HgBiOSe [C2, no. 5]
functional: r2SCAN
theoretical smallest direct gap: 1.869 eV